Calculations on a Zn atom (neighbours O at 1.87, 1.89 and 1.97 Å; nearest metal Ga at 2.95 Å; 2.3 Å from the defect) at an O vacancy (charge +2; the missing O was bonded to 1 In, 1 Ga and 1 Zn; nearest metals Zn at 2.3 Å, Zn at 2.8 Å, Ga at 3.0 Å, Ga at 3.0 Å and In at 3.2 Å) in a-InGaZnO4 cooled at a rate of 3 × 10¹² K/s with r²SCAN (remark: such values missed their lab check; a learned potential made the glass) yield a ⁶⁷Zn quadrupole coupling C_Q (eQV_zz/h) of 54.8 MHz and an asymmetry parameter of the nuclear quadrupole interaction of 0.34.